DFT results

With r2SCAN + T-matrix and Boltzmann transport, we obtain for the P_Zn defect in indium gallium zinc oxide (ZnInGaO₄) (R3m) (ordered model, charge +3, no free-carrier scattering, 1e20 defects/cm³, averaged over directions) (remark: this method missed its lab check on dopants that give free carriers; the defect's scattering is probably a little low; the real, disordered material conducts heat much less well) a κ_ph at 300 K for a 20 nm phonon-boundary scattering length of 4.26 W/mK, a κ_ph at 300 K for a 100 nm phonon-boundary scattering length of 6.64 W/mK and a κ_ph at 300 K for a 1000 nm phonon-boundary scattering length of 10.9 W/mK.
With r2SCAN + T-matrix and Boltzmann transport, we obtain for the Li_Ga defect in gallium nitride (GaN) (charge -2, no free-carrier scattering, 1e20 defects/cm³) (remark: this method missed its lab check on dopants that give free carriers; the defect's scattering is probably a little low) an in-plane (⊥ c) lattice thermal conductivity at 300 K of 134 W/mK and a lattice thermal conductivity along the c axis at 300 K of 130 W/mK.
Calculations on the In_Si defect in β-silicon nitride (charge -1, no free-carrier scattering, 1e20 defects/cm³, averaged over directions) with r2SCAN + T-matrix and Boltzmann transport (remark: this method missed its lab check on dopants that give free carriers; may not be converged in the phonon mesh; this method makes the pure crystal's conductivity far too high) yield a LTC at 300 K with the defect modelled solely by its mass difference ΔM of 87.7 W/mK.
Calculations on the Zn_Al defect in alpha-alumina (R-3c) (charge -1, no free-carrier scattering, 1e20 defects/cm³, averaged over directions) with r2SCAN + T-matrix and Boltzmann transport (remark: this method missed its lab check on dopants that give free carriers; the defect's scattering is probably a little low) yield a phonon thermal conductivity at 300 K with defect-induced force-constant changes but no mass difference of 36.2 W/mK.
Calculations on the B_C defect in diamond (carbon) (neutral, 1 unpaired electron, 1e20 defects/cm³) with PBEsol (partly with r2SCAN force constants) + T-matrix and Boltzmann transport (remark: the same calculation in r2SCAN missed its lab check; leaves out scattering by the defect's spin or reorientation; the change in the bonds probably reaches beyond the atoms calculated; rough, as its electronic state depends on the k-points; the force constants are rough; sensitive to a small gap between the defect's levels) yield a κ_ph at 300 K for a 20 nm phonon-boundary scattering length of 72.4 W/mK, a κ_ph at 300 K for a 100 nm phonon-boundary scattering length of 244 W/mK and a κ_ph at 300 K for a 1000 nm phonon-boundary scattering length of 675 W/mK.
With HSE06 (partly with r2SCAN force constants) + T-matrix and Boltzmann transport, we obtain for the H_C defect in 4H-silicon carbide (4H polytype, quasi-cubic (k) C site, charge +1, H relaxed off the site, no free-carrier scattering, averaged over directions) (remark: the same calculation in r2SCAN missed its lab check on dopants that give free carriers; the defect's scattering is probably a little low; rough, as it's largely extrapolated to long waves; from a small supercell, whose images affect the defect strongly; rough, as an atom is too loosely held to be harmonic) a phonon thermal conductivity at 300 K and a defect density of 1 × 10²¹ cm⁻³ of 38.7 W/mK.
Calculations on the Mgᵢ defect in germanium (Ge) (charge +2, no free-carrier scattering, 1e20 defects/cm³) with r2SCAN + T-matrix and Boltzmann transport (remark: this method missed its lab check on dopants that give free carriers) yield a lattice thermal conductivity at 300 K with defect scattering from force-constant changes only (defect mass neglected) of 49.1 W/mK.
With r2SCAN + T-matrix and Boltzmann transport, we obtain for the Cd_Ga defect in gallium arsenide (GaAs) (charge -1, no free-carrier scattering, 1e20 defects/cm³) (remark: this method missed its lab check on dopants that give free carriers; the defect's scattering is probably a little low) a phonon thermal conductivity at 300 K with defect-induced force-constant changes but no mass difference of 31.2 W/mK.
With HSE06 (partly with r2SCAN force constants) + T-matrix and Boltzmann transport, we obtain for W on B's site in BN (F-43m) (charge +1, 2 unpaired electrons, no free-carrier scattering) (remark: the same calculation in r2SCAN missed its lab check on dopants that give free carriers; the defect's scattering is probably a little low; leaves out scattering by the defect's spin or reorientation; from a small supercell, whose images affect the defect strongly) a lattice contribution to the thermal conductivity at 300 K with 1 × 10¹⁷ defects per cm³ of 900 W/mK, a lattice component of the thermal conductivity at 300 K with 1 × 10¹⁸ defects per cm³ of 861 W/mK, a lattice thermal conductivity (LTC) with 1 × 10^19 defects/cm^3 at T = 300 K of 688 W/mK, a phononic thermal conductivity at 300 K with 1 × 10²⁰ defects per cubic centimeter of 300 W/mK and a phonon thermal conductivity at 300 K and a defect density of 1 × 10²¹ cm⁻³ of 61.7 W/mK.
With PBEsol (partly with r2SCAN force constants) + T-matrix and Boltzmann transport, we obtain for Mg on Hf's site in monoclinic HfO2 (P21/c) (charge -2, no free-carrier scattering, 1e20 defects/cm³, averaged over directions) (remark: the same calculation in r2SCAN missed its lab check on dopants that give free carriers; the defect's scattering is probably a little low; the host's anharmonic force constants fit less well than usual) a phonon thermal conductivity at 300 K with defect-induced force-constant changes but no mass difference of 10.1 W/mK.
With HSE06 (partly with r2SCAN force constants) + T-matrix and Boltzmann transport, we obtain for Sn on As's site in zinc-blende InAs (F-43m) (charge -1, no free-carrier scattering, 1e20 defects/cm³) (remark: the same calculation in r2SCAN missed its lab check on dopants that give free carriers; the defect's scattering is probably a little low) a κ_ph at 300 K for a 20 nm phonon-boundary scattering length of 2.94 W/mK, a κ_ph at 300 K for a 100 nm phonon-boundary scattering length of 6.18 W/mK and a κ_ph at 300 K for a 1000 nm phonon-boundary scattering length of 12.4 W/mK.
With HSE06 (partly with r2SCAN force constants) + T-matrix and Boltzmann transport, we obtain for the Hᵢ defect in rutile tin dioxide (charge +1, no free-carrier scattering, 1e20 defects/cm³) (remark: the same calculation in r2SCAN missed its lab check on dopants that give free carriers; the defect's scattering is probably a little low) an in-plane (⊥ c) lattice thermal conductivity at 300 K of 36.8 W/mK and a lattice thermal conductivity along the c axis at 300 K of 54.3 W/mK.
Calculations on the Cᵢ defect in aluminum nitride (AlN) (charge -2, no free-carrier scattering, 1e20 defects/cm³) with r2SCAN + T-matrix and Boltzmann transport (remark: this method missed its lab check on dopants that give free carriers; the defect's scattering is probably a little low) yield an in-plane (⊥ c) lattice thermal conductivity at 300 K of 148 W/mK and a lattice thermal conductivity along the c axis at 300 K of 131 W/mK.
With PBEsol (partly with r2SCAN force constants) + T-matrix and Boltzmann transport, we obtain for the As_B defect in zinc-blende boron phosphide (F-43m) (charge +1, 1 unpaired electron, no free-carrier scattering) (remark: the same calculation in r2SCAN missed its lab check on dopants that give free carriers; leaves out scattering by the defect's spin or reorientation; from a small supercell, whose images affect the defect strongly) a lattice contribution to the thermal conductivity at 300 K with 1 × 10¹⁷ defects per cm³ of 488 W/mK, a lattice component of the thermal conductivity at 300 K with 1 × 10¹⁸ defects per cm³ of 450 W/mK, a lattice thermal conductivity (LTC) with 1 × 10^19 defects/cm^3 at T = 300 K of 332 W/mK, a phononic thermal conductivity at 300 K with 1 × 10²⁰ defects per cubic centimeter of 153 W/mK and a phonon thermal conductivity at 300 K and a defect density of 1 × 10²¹ cm⁻³ of 48.9 W/mK.
With r2SCAN + T-matrix and Boltzmann transport, we obtain for Zr on Zn's site in wurtzite ZnO (P63mc) (charge +2, no free-carrier scattering, 1e20 defects/cm³, averaged over directions) (remark: this method missed its lab check on dopants that give free carriers; the change in the bonds probably reaches beyond the atoms calculated) a LTC at 300 K with the defect modelled solely by its mass difference ΔM of 45.7 W/mK.
With PBEsol (partly with r2SCAN force constants) + T-matrix and Boltzmann transport, we obtain for the Cr_Ga defect in beta-gallium oxide (C2/m) (octahedral Ga site, neutral, 3 unpaired electrons, 1e20 defects/cm³, averaged over directions) (remark: the same calculation in r2SCAN missed its lab check; leaves out scattering by the defect's spin or reorientation) a κ_ph at 300 K for a 20 nm phonon-boundary scattering length of 5.63 W/mK, a κ_ph at 300 K for a 100 nm phonon-boundary scattering length of 9.18 W/mK and a κ_ph at 300 K for a 1000 nm phonon-boundary scattering length of 13.8 W/mK.